HSE run on tetragonal MoIr₆Ga (P4/mmm, #123) finished: elastic tensor component C33 = 576.9 GPa, elastic tensor component C44 = 259.2 GPa, maximum phonon frequency at Γ (simulation cell) = 210.7 1/cm, Hill-averaged Poisson ratio = 0.261, polycrystalline longitudinal elastic wave velocity vl = 5.579 km s⁻¹, aggregate shear-wave velocity VS = 3.175 km s⁻¹
GGA-PBEsol run on rhombohedral Pd₃AuP₈ (R-3, #148) finished: elastic tensor component C33 = 227.8 GPa, elastic tensor component C44 = 96.71 GPa, Hill-averaged Poisson ratio = 0.294
GGA-PBEsol run on tetragonal Ti₂PtNi₂ (P4/mbm, #127) finished: elastic tensor component C33 = 269.5 GPa, elastic tensor component C44 = 89.65 GPa, Hill-averaged Poisson ratio = 0.309, polycrystalline longitudinal elastic wave velocity vl = 5.616 km s⁻¹, aggregate shear-wave velocity VS = 2.951 km s⁻¹, Debye temperature (elastic) = 415.9 K
r²SCAN run on tetragonal RuSn₂ (I4/mcm, #140) finished: elastic tensor component C33 = 218.6 GPa, elastic tensor component C44 = 65.53 GPa, Hill-averaged Poisson ratio = 0.279, polycrystalline longitudinal elastic wave velocity vl = 4.850 km s⁻¹, aggregate shear-wave velocity VS = 2.684 km s⁻¹, Debye temperature (elastic) = 330.3 K